Calculated properties

Task: estimate the r2SCAN+U result for SrGdMo2O6 (P21).
Answer: ρ_calc 6.92 g cm⁻³ and formation energy ΔE_cp relative to the most competing phases 19 meV per atom

Q: What does r²SCAN give for tetragonal CsRb2(BF4)F2 (P-4m2)?
A: The ρ_calc is 3.26 g cm⁻³, the formation energy ΔE_cp relative to the most competing phases is 82 meV per atom and the energy of cohesion is 4.36 eV per atom.

Task: estimate the r2SCAN+U result for monoclinic SrFeSiO4 (Cc).
Answer: ρ_calc 3.94 g cm⁻³ and formation energy ΔE_cp relative to the most competing phases 40 meV per atom

Q: What does r2SCAN+rVV10 give for KLaPt2O6 (P312)?
A: The ρ_calc is 6.36 g cm⁻³ and the energy of cohesion is 4.99 eV per atom.

Q: What does r²SCAN give for Ti5ReSi4 (P4/m)?
A: The ρ_calc is 6.10 g cm⁻³, the energy of cohesion is 5.75 eV per atom and the electronic DOS g(E_F) is 0.395 per eV per atom.

Q: What does PBE give for Heusler Ni2ZrGa (Fm-3m)?
A: The ρ_calc is 8.07 g cm⁻³, the formation energy ΔE_cp relative to the most competing phases is 17 meV per atom, the energy of cohesion is 5.12 eV per atom and the electronic DOS g(E_F) is 0.85 per eV per atom.

Q: What does r²SCAN give for cubic ZrOsIrGa (F-43m)?
A: The ρ_calc is 14.38 g cm⁻³ and the energy of cohesion is 6.55 eV per atom.

Q: What does r2SCAN+U+rVV10 give for rhombohedral Li2MoBr6 (R-3)?
A: The ρ_calc is 4.27 g cm⁻³ and the formation energy ΔE_cp relative to the most competing phases is 18 meV per atom.